DFT results

USn3 (P4/mmm) by WC -> magnetic moment 0.00 μB per atom
rhombohedral MoNi3 (R-3m) by HSE06 hybrid DFT -> calculated band gap 0.00 eV
HfMo2CrN4 (P-6m2), P-6m2 order with 14% unlike pairs by SevenNet-0 (machine-learned potential) -> formation energy -0.67 eV per atom
monoclinic La8As2Te4SeS (C2/m) by optB88-vdW -> calculated band gap 0.00 eV
davemaoite (calcium metasilicate) (Pm-3m), -2.25% biaxial strain in the (001) plane, other dimensions held by HSE06 hybrid DFT -> calculated smallest direct gap 7.662 eV, hole mass (harmonic mean over directions) 0.852 m_e, energy relative to the unstrained cell 18.07 meV/atom, mean in-plane stress, positive in tension -14.45 GPa
SrZrO3 (Pnma), +1.2% uniaxial strain along [100] by HSE06 hybrid DFT -> calculated smallest direct gap 5.366 eV, energy relative to the unstrained cell 1.359 meV/atom, uniaxial stress, positive in tension 2.638 GPa
Na2MnSnO4 (P2/m), spins alternating (010) planes by r2SCAN meta-GGA -> volume 11.8 Å³ per atom
α-carbon monoxide by rev-vdW-DF2 -> volume 21.1 Å³ per atom
tetragonal Hf8NiAu3 (P4/mmm) by TM -> density of states within about 0.4 eV of the Fermi level 0.549 states/eV per atom
hexagonal LiTaTe2 (P63/mmc) by DFT (PBEsol) (remark: doubtful) -> mean electronic relative permittivity 15.36, long-wavelength refractive index (mean over directions) 3.919
monoclinic Na2Li2MgZnTe4 (Cm), +1.2% uniaxial strain along [010] by DFT (PBEsol) -> volume 26.7 Å³ per atom
tetragonal Ba2ZrO4 (I4/mmm), on the lattice of Ba2AlO4 by HSE06 hybrid DFT -> calculated smallest direct gap 4.949 eV, shear modulus (Hill average) 69.41 GPa, Young's modulus (Hill average) 188.3 GPa, elastic constant C11 432.6 GPa, elastic constant C12 130.4 GPa, elastic constant C13 128.4 GPa
TaPt2S2Se4 (P3m1) by rev-vdW-DF2 -> density of states within about 0.2 eV of the Fermi level 0.340 states/eV per atom
monoclinic Lu2Cr2C3 (C2/m) by WC -> calculated band gap 0.00 eV
tetragonal Ag2BrI (P4/mmm), on the lattice of Na2BrI by r2SCAN meta-GGA -> elastic constant C11 30.65 GPa, elastic constant C12 10.67 GPa, elastic constant C13 18.80 GPa, elastic constant C33 20.03 GPa, elastic constant C44 9.26 GPa
B4NP2As (Pmm2), at 2 GPa by HSE06+D3(BJ) -> volume 13.3 Å³ per atom
Mg3Y2Co2 (Cmmm), +2.4% shear strain between [100] and [010] by r2SCAN+rVV10 -> density of states within about 0.2 eV of the Fermi level 0.663 states/eV per atom
rhombohedral SrGeF (R-3m) by HSE06 hybrid DFT -> density 4.718 g/cm³, mean distance to the nearest neighbour 2.533 Å, lattice constant a 4.087 Å, lattice constant c 26.17 Å, mean distance from the Ge site to its first shell of neighbours 2.565 Å
cubic AgAl (P213) by WC -> density of states within about 0.2 eV of the Fermi level 0.214 states/eV per atom
triclinic C50H56F4N4S2 (P-1) by rMS-RPBEl (remark: doubtful) -> electron effective mass 1.95 electron masses
MgCdZn2O4 (R3m) by SCAN (remark: doubtful: it includes the strain energy of another functional's geometry) -> formation energy -1.81 eV per atom
monoclinic Gd2AgPtAl8Ge4 (C2/m) by DFT (PBEsol) -> volume 19.5 Å³ per atom
Co2AgSi4 (R-3m) by DFT (PBEsol) -> density of states within about 0.2 eV of the Fermi level 0.388 states/eV per atom, shear modulus (Hill average) 50.92 GPa, Young's modulus (Hill average) 136.0 GPa, elastic constant C11 222.1 GPa, elastic constant C12 111.6 GPa, elastic constant C13 65.51 GPa
tetragonal TaGeNi12Ga2 (I4/mmm) by r2SCAN meta-GGA -> density 10.08 g/cm³, mean distance to the nearest neighbour 2.486 Å, lattice constant a 5.067 Å, lattice constant c 14.08 Å, mean distance from the Ge site to its 12 nearest neighbours 2.510 Å
hexagonal Mg3RuPd2Pb3 (P-62m), on the lattice of Mg3RuPd2Sn3 by HSE06 hybrid DFT -> density of states within about 0.2 eV of the Fermi level 0.344 states/eV per atom
hexagonal Mn2Cu3Ge (P63/mmc) by DFT (PBEsol) (remark: not the ground state) -> density of states within about 0.4 eV of the Fermi level 0.720 states/eV per atom, spin polarisation near the Fermi level -51.30 %, largest spin moment on one atom 3.528 μB
tetragonal Sc2FeIn (P4/mmm) by DFT-LDA -> reflectance at 589 nm 48.27 %, refractive index at 589 nm 3.510, extinction coefficient at 589 nm 2.607, refractive index at 193 nm 1.108, extinction coefficient at 193 nm 1.692
monoclinic C6H4S4 (P21/c), at 4.5 GPa by PBEsol+D3(BJ) -> electron effective mass 1.00 electron masses
TiCoCu4 (F-43m) by MACE-MPA-0 (machine-learned potential) (remark: without LO-TO splitting) -> highest zone-center phonon 353 cm⁻¹
MgGe2Sn2O5 (Cm) by HISS (remark: doubtful: the cell's symmetry or starting geometry may have kept it from a lower structure) -> hole mass (harmonic mean over directions) 1.414 m_e
tetragonal CoPt (P4/nmm) by DFT-LDA -> density of states within about 0.2 eV of the Fermi level 1.071 states/eV per atom, mean Fermi velocity 3.615 10⁵ m/s, spin polarisation near the Fermi level -35.09 %, shear modulus (Hill average) 119.5 GPa, Young's modulus (Hill average) 313.3 GPa, elastic constant C11 499.4 GPa; vs experiment: CoPt (phase not stated): Young's modulus 196.13 GPa (tempered after quenching, partly ordered)
trigonal MgAs2O6 (P-31m) by DFT (PBEsol) -> electron effective mass 0.35 electron masses